Simulation summary

crystal & symmetry & system & experiment & method & result \\
\hline
MnGa$_{2}$ & #65 & - & - & r2SCAN+rVV10 & theoretical density 7.20 g cm⁻³; E$_{compound}$ − E$_{competing}$ phases 50 meV per atom; crystal binding energy relative to isolated atoms 3.32 eV per atom; DOS(E$_{F}$) 0.40 per eV per atom \\
orthorhombic LaScO3 & Pnma & - & density 5.786 g/cm³ (perovskite, from unit-cell volume) & PBE & theoretical density 5.69 g cm⁻³; E$_{compound}$ − E$_{competing}$ phases -31 meV per atom; crystal binding energy relative to isolated atoms 7.06 eV per atom \\
VReRuGe & #129 & - & - & PBE & theoretical density 12.25 g cm⁻³; E$_{compound}$ − E$_{competing}$ phases 99 meV per atom; crystal binding energy relative to isolated atoms 6.15 eV per atom; DOS(E$_{F}$) 0.27 per eV per atom \\
RbFe$_{2}$As$_{2}$ & #139 & - & - & PBEsol & theoretical density 5.84 g cm⁻³; DOS(E$_{F}$) 0.86 per eV per atom \\
LaYSc$_{2}$O$_{6}$ & #11 & - & - & PBE & theoretical density 5.27 g cm⁻³; crystal binding energy relative to isolated atoms 7.05 eV per atom \\
sodium rhenate(VII) & #63 & - & NaReO4 (I41/a): density 5.39 g/cm³ & r2SCAN+rVV10 & theoretical density 4.86 g cm⁻³; E$_{compound}$ − E$_{competing}$ phases 30 meV per atom; crystal binding energy relative to isolated atoms 5.39 eV per atom \\
VRh$_{2}$Al$_{2}$ & #99 & - & - & r²SCAN & theoretical density 7.70 g cm⁻³; crystal binding energy relative to isolated atoms 5.44 eV per atom; DOS(E$_{F}$) 0.286 per eV per atom \\
GdNi3B2 & P6/mmm & - & - & r²SCAN & theoretical density 8.82 g cm⁻³; E$_{compound}$ − E$_{competing}$ phases 80 meV per atom; crystal binding energy relative to isolated atoms 5.48 eV per atom; DOS(E$_{F}$) 0.56 per eV per atom \\
Tl2PbTe2 & R-3m & - & - & r2SCAN+rVV10 & theoretical density 8.28 g cm⁻³; E$_{compound}$ − E$_{competing}$ phases 50 meV per atom; crystal binding energy relative to isolated atoms 2.93 eV per atom \\
LaOs$_{3}$B$_{2}$ & #191 & spin polarisation off & - & r²SCAN & theoretical density 14.64 g cm⁻³; crystal binding energy relative to isolated atoms 7.07 eV per atom; DOS(E$_{F}$) 0.56 per eV per atom \\
NaCaCrF$_{6}$ & #163 & - & - & PBEsol & theoretical density 3.18 g cm⁻³ \\
Li$_{4}$Ba$_{3}$Sb$_{4}$ & #71 & - & - & r2SCAN+rVV10 & theoretical density 4.90 g cm⁻³; E$_{compound}$ − E$_{competing}$ phases -13 meV per atom; crystal binding energy relative to isolated atoms 3.29 eV per atom \\